Q: What does GGA-PBEsol give for a (100)-oriented surface of La4GeSb (#11) (thickness t = 12.2 Å)?
A: The density of states within about 0.2 eV of the Fermi level is 0.997 states/eV per atom.

Q: What does r²SCAN give for a (010)-oriented surface of La3PSe2 (#12) (thickness t = 12.7 Å)?
A: The density of states within about 0.2 eV of the Fermi level is 0.514 states/eV per atom.

Task: estimate the mBEEF result for the (010) surface of Ca2LaIr (Pnma) (4.8 Å film).
Answer: density of states within about 0.2 eV of the Fermi level 0.602 states/eV per atom

Q: What does HSE give for the (100) surface of SrAu2Zn2 (I4/mmm) (8.4 Å film) (remark: doubtful)?
A: The density of states within about 0.2 eV of the Fermi level is 0.355 states/eV per atom.

Q: What does HSE give for Pt2RhRu3 (#156)?
A: The density of states within about 0.2 eV of the Fermi level is 0.788 states/eV per atom.

Q: What does GGA-PBEsol give for the (010) surface of Zr2Ru3PdSi3 (Amm2) (10.9 Å film)?
A: The density of states within about 0.2 eV of the Fermi level is 0.619 states/eV per atom.

Task: estimate the GGA-PBEsol result for a (100)-oriented surface of ZnZr2N (#63) (thickness t = 8.1 Å).
Answer: density of states within about 0.2 eV of the Fermi level 0.643 states/eV per atom

Q: What does r²SCAN give for a (010)-oriented surface of Zn5Pd (#65) (thickness t = 17.3 Å)?
A: The density of states within about 0.2 eV of the Fermi level is 0.271 states/eV per atom.

Q: What does r²SCAN+SOC give for the (101) surface of MgPd5Al4 (P4/mmm) (8.9 Å film)?
A: The density of states within about 0.2 eV of the Fermi level is 0.369 states/eV per atom.

Q: What does r²SCAN+SOC give for In3Se2S2 (#12)?
A: The density of states within about 0.2 eV of the Fermi level is 0.184 states/eV per atom.

Task: estimate the GGA-PBEsol result for a (0001)-oriented surface of Pt3Mg4 (#166) (thickness t = 7.1 Å) (remark: doubtful).
Answer: density of states within about 0.2 eV of the Fermi level 0.361 states/eV per atom

Task: estimate the mBEEF result for the (001) surface of Y2Al3Si2 (C2/m) (6.4 Å film).
Answer: density of states within about 0.2 eV of the Fermi level 0.243 states/eV per atom

Q: What does GGA-PBEsol give for a (010) slab of NbW2TiO8 (roughly 10 angstroms thick, using the ordered phase's crystallographic axes, outermost oxygen atoms replaced by selenium)?
A: The density of states within about 0.2 eV of the Fermi level is 0.502 states/eV per atom.

Q: What does HSE give for a (010)-oriented surface of NiIrCr (#11) (thickness t = 10.4 Å)?
A: The density of states within about 0.2 eV of the Fermi level is 0.507 states/eV per atom.

Q: What does GGA-PBEsol give for the (111) surface of VRu3 (Pm-3m) (13.0 Å film)?
A: The density of states within about 0.2 eV of the Fermi level is 1.085 states/eV per atom.

Q: What does r²SCAN+rVV10+SOC give for a (10-10)-oriented surface of In3AgPt2Y3 (#189) (thickness t = 6.7 Å)?
A: The density of states within about 0.2 eV of the Fermi level is 0.781 states/eV per atom.